Simulation summary

bare W(110), H2 adsorbed on a full inhibitor layer of trimethoxy(propyl)silane (bound by Si(nPr)(OMe)3 → SiC5H13O2* + CH2O* + ½ H2; 2.0 per nm²), 1.48 nm² cell | optB88-vdW//r²SCAN+rVV10 (remark: r2SCAN+rVV10 missed its lab check on layers' densities and losses; the reference surface relaxed to a lower form) | molecular ΔE_ads (negative for binding): -0.08 eV
amorphous silicon oxycarbide with 9% C and without H, containing one interstitial K atom, charge state +1, averaged over cells | DFT-r2SCAN (remark: the glass is a bond-switching model) | QTAIM charge of K at the start of migration: 0.93 e | total magnetic moment in the initial state of migration: 0 Bohr magnetons | distance between K and the closest neighboring atom in the initial configuration for migration: 2.78 angstrom | lattice strain energy of the amorphous network before the migration jump: 0.22 eV
vacancy-compensated Co-doped Hf0.5Zr0.5O2 (monoclinic, P21/c) with 6.25% Co on cation sites and 3.12% vacancies on O sites, cell and ions relaxed to zero stress, single Hf15Zr15Co2O62 SQS cell | r²SCAN+rVV10 | theoretical density: 7.742 g/cc | effective IR-active phonon frequency: 347 1/cm
clean (111) facet of Cu, reaction HfCp(NMe2)3 → C11H22HfN3* + H* (by C-H scission; HfCp(NMe2)3 = (cyclopentadienyl)tris(dimethylamido)hafnium) at a full inhibitor layer of 2,2,6,6-tetramethyl-3,5-heptanedione (enol) (bound by Hthd → C11H19O2* + ½ H2; 1.3 per nm²), less one molecule per cell,, 1.48 nm² slab cell, gas phase at 10 Pa | transition-state theory on r²SCAN+rVV10 (remark: not checked against measurements; a product has no bond to the surface, and might desorb; assumes that the H is carried off; the inhibitors move aside, over an unknown barrier; with estimated vibrations) | log10 of net reaction events per site per second at 150 °C, disregarding competing reactions: 4.1 | log10 of net reaction events per site per second at 250 °C, disregarding competing reactions: 4.0 | log10 of net reaction events per site per second at 350 °C, disregarding competing reactions: 3.7
α-aluminum(III) oxide (space group #167), chromium substitutional on aluminum (Cr_Al), charge 0, spin 3/2, about C3 symmetry, nucleus: O with 3 Al at 1.84 to 1.96 Å and 1 Cr at 1.94 Å, 1.94 Å from the atom with the most spin, mean of 3 alike | DFT-HSE06 | p-projected spin magnetization within the atom's PAW sphere: 0.006 electrons
breaking of the Ge-H bond by aqueous OH⁻ in germanium modeled as the cluster GeH(GeH3)2-H, 1 M etchant, +6 explicit H2O, direct reaction, no adduct formed | PBE0-D3(BJ)/SMD//B3LYP-D4 (remark: this method missed its lab check; the change with temperature is unreliable; ωB97M-V's barriers for Ge and SiGe are far above those from measured etch rates) | log10 of the per-bond transition state theory rate in s⁻¹ at 80 °C in 1 M etchant: -6.4
an isolated pair of neutral He and As atoms, lowest electronic state found, relative to the separate atoms | scalar-relativistic ωB97M-V (remark: not checked against measurements) | interaction energy ΔE_int at 2.2 Å: 0.544 eV | interaction energy ΔE_int at 2.4 Å: 0.294 eV | interaction energy ΔE_int at 2.6 Å: 0.157 eV | interaction energy ΔE_int at 2.8 Å: 0.083 eV | interaction energy ΔE_int at 3 Å: 0.043 eV
iridium (space group #225), interstitial C paired with interstitial N, pair at 4.19 Å in a cell of 108 lattice sites, no bridging host atoms, 6 Ir in the first shell of C, 4 in that of N | PBEsol on rescaled r²SCAN geometries (remark: not checked against measurements; may not be converged with the cell's size) | E_bind (> 0 attractive, < 0 repulsive): 0.049 eV